Calculated properties

| formula | space group | system | theory | result |
|---|---|---|---|---|
| Au1 Cu1 O2 Rb2 | C2/m | in the unit cell of Cs2AuCuO2 | GGA-PBEsol | mean nearest-neighbour distance 2.217 Å; mean bond length between the Rb site and its 3 nearest neighbours 2.965 Å |
| C5 Hf3 Nb3 | Cm | -3% biaxial (100) strain at constant perpendicular cell length | GGA-PBE | mean nearest-neighbour distance 2.143 Å; d_min(Nb–first shell) 2.098 Å; maximum distance from Nb to its first-shell neighbors 2.268 Å |